Simulation summary

r²SCAN predicts that SrLa2Zn9 (R-3m) has a nearest neighbours (Zn–Zn) of 2.62 Å, a nearest neighbours (Sr–Zn) of 3.22 Å and a nearest neighbours (La–Zn) of 3.25 Å.
r²SCAN gives CrPd2Cu2 (C2/m) a nearest neighbours (Cu–Cu) of 2.62 Å, a nearest neighbours (Pd–Cu) of 2.62 Å and a nearest neighbours (Cr–Pd) of 2.63 Å.
r²SCAN gives LiAg2PS4 (I-4) a nearest neighbours (P–S) of 2.06 Å, a nearest neighbours (Li–S) of 2.41 Å and a nearest neighbours (Ag–S) of 2.53 Å.
r²SCAN gives BaCu2Ge2O7 (Pnma) a nearest neighbours (Ge–O) of 1.74 Å, a nearest neighbours (Cu–O) of 1.91 Å and a nearest neighbours (Ba–O) of 2.69 Å.
r²SCAN predicts that Sc2FePt (P4/mmm) has a nearest neighbours (Sc–Fe) of 2.80 Å and a nearest neighbours (Sc–Pt) of 2.83 Å.
r²SCAN predicts that GaTi2S4 (Fd-3m) has a nearest neighbours (Ga–S) of 2.30 Å and a nearest neighbours (Ti–S) of 2.49 Å.
r2SCAN+U predicts that BaCdPuO5 (C2/c) has a nearest neighbours (Pu–O) of 1.95 Å, a nearest neighbours (Cd–O) of 2.13 Å and a nearest neighbours (Ba–O) of 2.71 Å.
r2SCAN+rVV10 predicts that NbI2Br2 (Immm) has a nearest neighbours (Nb–Br) of 2.48 Å and a nearest neighbours (Nb–I) of 2.76 Å.